First-principles data

| Crystal | Space group | Case | Theory | Remark | Result |
|---|---|---|---|---|---|
| ordered Sr$_{0.5}$Ca$_{0.5}$TiO$_3$ | #121 | - | SevenNet-0 (machine-learned potential) | - | lowest q = 0 optical phonon frequency ν$_{opt}$ (minus sign if imaginary) -110.1 cm⁻¹ |
| TaNbN2 | Pmma | -0.5% uniaxial strain along [010] | PET-OMat-S (machine-learned potential) | - | cell volume per atom 10.8 Å^3/atom |
| Zn$_2$Mg$_5$O$_7$ | #166 | +3% uniaxial strain along [11-20] | PBE | - | theoretical smallest valence-to-conduction band gap at the same k-point 2.856 eV |
| Pb$_2$Cu$_5$O$_6$ | #162 | - | PBE | - | theoretical bandgap energy 0.00 eV |
| ordered Na$_{0.75}$Li$_{0.25}$S | #187 | -3% uniaxial strain along [0001], other dimensions held | HSE06@PBE | - | theoretical smallest valence-to-conduction band gap at the same k-point 2.357 eV |
| NbTa$_2$C$_3$ | #164 | - | r²SCAN | doubtful: it includes the strain energy of another functional's geometry | formation energy from the elements -0.73 eV/atom |
| InGa$_2$AsSb$_2$ | #119 | +1.5% shear strain between [001] and [110] | PBEsol | doubtful | E(ε) − E(0) 0.447 meV/atom |
| In3Ga3N4Sb2 | Cm | +3% biaxial strain in the (100) plane | r²SCAN+rVV10 | doubtful | E(ε) − E(0) 11.03 meV/atom |